Simulation summary

sodium hydroxide [Pbcm, No. 57]; GGA-PBE; CBM effective mass: 0.43 m₀
TiSiC<sub>2</sub> [P3m1, No. 156], -1.5% biaxial strain in the (0001) plane; r²SCAN; volume: 11.5 Å³ per atom
delafossite silver indium oxide [R-3m, No. 166]; MACE-MPA-0 (machine-learned potential); bulk modulus B: 96 GPa
PbHfSiGeO<sub>8</sub> [Imm2, No. 44]; GGA-PBEsol; formation enthalpy: -2.15 eV per atom